Computed values

1. ZrCl4/Si(100) adsorption system, bare p(2×2) substrate with buckled dimers, coverage 0.85 per nm², reacted: split into ZrCl2 (on Si) and 2 × Cl (on Si), 2 Zr-Cl bonds opened: r²SCAN+rVV10 (remark: this method missed its lab check; other products may be lower) reactive adsorption energy E_ads vs. gas-phase adsorbate (more negative = stronger binding) -2.55 eV
2. CF adsorbed on OH-terminated amorphous SiO2 (4.1 OH nm⁻²), coverage 0.69 per nm², reacted: split into CO (with O from the surface, on Si) and F (on Si), 1 C-F bond opened: ωB97M-V//r²SCAN+rVV10 (remark: the same calculation in r2SCAN+rVV10 missed its lab check; one small patch, and a learned potential made the glass; the surface is metastable, as it has a lower form; other products may be lower) reactive adsorption energy E_ads vs. gas-phase adsorbate (more negative = stronger binding) -2.23 eV